Calculated properties

At the HSE06 level, PbSrPBr [R3m] shows a theoretical direct band gap of 1.958 eV.

At the optB88-vdW level, fcc Ta shows a mean density of states in a window of roughly ±0.2 eV centred on EF of 1.225 states/eV per atom and a mean carrier speed at the Fermi energy of 5.631 10⁵ m/s.

At the BEEF-vdW level, CdGa3 [Cmmm] (-2% uniaxial strain along [010]) (remark: doubtful) shows a mean carrier speed at the Fermi energy of 11.03 10⁵ m/s and an E_strained − E_unstrained of 0.752 meV/atom.

According to PBEsol, V2Co [I4/mcm] (remark: without LO-TO splitting) has a highest-frequency Γ mode without LO–TO splitting of 395 1/cm.

At the vdW-DF3-opt1 level, R-Nb2O5 [C2/m] (-1.2% uniaxial strain along [001]) shows a directionally averaged hole effective mass (harmonic mean) of 1.916 m_e, an E_strained − E_unstrained of 1.640 meV/atom and a uniaxial stress (+ tensile, − compressive) of -3.042 GPa.

At the rev-vdW-DF2 level, ordered SbGaS0.5Se2.5 [P-3m1] (+1% uniaxial strain along [11-20]) shows a mean density of states in a window of roughly ±0.2 eV centred on EF of 0.182 states/eV per atom, an E_strained − E_unstrained of 0.522 meV/atom and a uniaxial stress (+ tensile, − compressive) of 0.709 GPa.

According to SG4, Y3Ru2Au [P4/mmm] has a mean density of states in a window of roughly ±0.2 eV centred on EF of 0.518 states/eV per atom, a GH of 45.03 GPa, a Young's modulus E in the Hill approximation of 119.2 GPa, a C11 of 195.8 GPa, a C12 of 54.29 GPa and a C13 of 89.52 GPa.

According to HSE06+D3(BJ), AuGa2Sb3As6 [P3m1] (remark: doubtful: it includes the strain energy of another functional's geometry) has an enthalpy of formation of 0.13 eV/atom.

According to r2SCAN, AlCuSSe [C2/m] (remark: doubtful) has an average electron effective mass of 0.43 m_e.

At the r2SCAN level, Cu8Al [I4/mmm] shows a C33 of 190.6 GPa, a C44 of 92.81 GPa, a Poisson's ratio νH in the Hill approximation of 0.346, a longitudinal wave speed cL in a polycrystal of 5.222 km s⁻¹, an aggregate shear-wave velocity VS of 2.536 km s⁻¹ and a Debye temperature derived from elastic moduli of 373.5 K.

According to rev-vdW-DF2, RbAu2PSe4 [I222] (+1.5% biaxial strain in the (001) plane) has a theoretical direct band gap of 1.434 eV.

According to LDA, Ba2GaNbO6 [P4/mmm] has a volume of 12.8 A^3/atom.

According to PBEsol, ScPt5Sb [P4/mmm] has a volume of 17.0 A^3/atom.

According to optPBE-vdW, TiBi2RuO6 [R3] has an enthalpy of formation of -1.75 eV/atom.

According to PBEsol, Ca6Cr2O [Fm-3m] (remark: not the ground state) has a volume of 27.0 A^3/atom.

According to PBEsol, post-perovskite MnGeO3 (remark: not the ground state) has a magnetic moment per atom of 1.00 Bohr magnetons per atom.

At the WC level, Co3Ni [P-6m2] shows a magnetic moment per atom of 1.38 Bohr magnetons per atom.

According to PBE0, SC16 GaAs has a theoretical direct band gap of 0.696 eV. Experimentally, GaAs (F-43m) has a band gap of 1.43 eV (bulk).

At the AM05 level, Ca4SbAsBr2 [I-4m2] shows a volume of 29.2 A^3/atom.

According to HSE06+D3(BJ), C4HN5 [P21/c] (+1.5% uniaxial strain along [100]) has a theoretical direct band gap of 5.204 eV.

At the PBEsol level, Zn4SSeTe2 [C2/m] shows an enthalpy of formation of -0.29 eV/atom.

According to MEAM (force field), FeMn [Pmma] has a volume of 12.0 A^3/atom.

At the r²SCAN+rVV10 level, W2Mo2Se3Te5 [Cm] shows a volume of 23.9 A^3/atom.

According to HSE06, Cs2GeTe2 [Ibam] (remark: doubtful) has a directionally averaged hole effective mass (harmonic mean) of 0.725 m_e.

According to HLE17, ZrTeBrI [R3m] (remark: doubtful) has an average electron effective mass of 2.30 m_e.

According to PET-OMAD-S (machine-learned potential), InGa3Al2N6 [C222] has an incompressibility of 176 GPa.

According to LDA, Cu2MgGeSe4 [I-4] (remark: doubtful: the gap is so narrow that the bands may be inverted) has an average electron effective mass of 0.05 m_e.

At the r²SCAN-L level, ordered In0.5Al3.5NP3 [Pmm2] (+1.2% uniaxial strain along [010]) shows a volume of 18.1 A^3/atom.

At the r2SCAN level, ordered PbS0.25Te0.75 [P4/mmm] (+1% uniaxial strain along [001]) shows a volume of 33.3 A^3/atom.

At the PBEsol level, PtTi [Pnma] shows an enthalpy of formation of -0.93 eV/atom.

According to rMS-RPBEl, Rb2SBr4 [I4/mmm] (+4.5% shear strain between [100] and [001]) has a theoretical bandgap energy of 2.37 eV.

According to PBEsol, AgTmSe2 [R-3m] (on the lattice of NaTmSe2) has a mean density of states in a window of roughly ±0.2 eV centred on EF of 2.502 states/eV per atom, a mean carrier speed at the Fermi energy of 0.760 10⁵ m/s, a degree of spin polarisation around EF of -83.34 % and a highest spin magnetic moment among all atomic sites of 1.504 μ_B.